At the PBEsol level, Ac₂F₂SeTe in P-3m1 shows a static dielectric constant of 16.6. At the PBEsol level, Mg₂O₅Sc₂ in P6₃/mmc shows a static dielectric constant of 16.3. According to PBEsol, O₆ScTaZr in P-31c has a static dielectric constant of 36.1. At the PBEsol level, Mg₂N₄SiSn in I-4 shows a static dielectric constant of 9.5. At the PBEsol level, K2SCl4Br2 in I4/mmm shows a static dielectric constant of 11.6. According to PBEsol, Sr2MgTe3 in P-3m1 has a static dielectric constant of 14.4. At the r²SCAN+D3(BJ)-ATM level, AlCu₂InO₄ in R-3m shows a static dielectric constant of 9.1. At the r²SCAN level, La₂O₆W in Pmn2₁ (-2.25% biaxial strain parallel to (001)) shows a static dielectric constant of 21.2.